Simulation summary

tetragonal RuNbO4(1 1 0) slab (No. 109), d_slab = 9.6 Å / HISS / net moment: 0.17 μB/atom
TiNb2Ga2, (100)-oriented film, approximately 14 Å thick, indexed in the ordered unit cell, with Al on the outermost Ga sites / PBEsol / net moment: 0.14 μB/atom
trigonal AgMnSe2(10-10) slab (No. 164), d_slab = 13.0 Å / PBEsol / net moment: 1.00 μB/atom
tetragonal EuCu2Si2 (No. 139) / LDA (VWN) / net moment: 1.33 μB/atom
hexagonal TaCrP (No. 189) / LDA (VWN) / net moment: 0.00 μB/atom
trigonal Mn2Fe3Al4(10-10) slab (No. 164), d_slab = 7.1 Å / HISS / net moment: 1.71 μB/atom
trigonal RuCo3(10-10) slab (No. 164), d_slab = 8.9 Å / HSE06 / net moment: 1.56 μB/atom
orthorhombic Mn2PtNi9 (No. 65) / r2SCAN / net moment: 1.19 μB/atom
orthorhombic MnNiGe(0 0 1) slab (No. 62), d_slab = 14.0 Å / PBEsol / net moment: 1.01 μB/atom
orthorhombic VO2 (vanadium dioxide) (No. 63), (1 0 0)-oriented surface, d_slab = 8.4 Å / r2SCAN / net moment: 0.33 μB/atom
MnPt3Cu (Cmcm) / r²SCAN+rVV10 (remark: not the ground state) / net moment: 0.89 μB/atom
monoclinic FeCo2Pt5Ni2(1 1 0) slab (No. 10), d_slab = 6.9 Å / PBEsol / net moment: 1.03 μB/atom
trigonal IrRhCoCu (No. 156) / optB88-vdW / net moment: 0.66 μB/atom
CoAg2Cu (R3m), (11-20) surface, 4.1 Å film / r2SCAN / net moment: 0.51 μB/atom
tetragonal V4FeGe3(1 0 0) slab (No. 140), d_slab = 9.4 Å / r2SCAN (remark: doubtful) / net moment: 0.54 μB/atom
monoclinic MnNi4Ge(1 0 0) slab (No. 12), d_slab = 7.5 Å / HSEsol / net moment: 1.08 μB/atom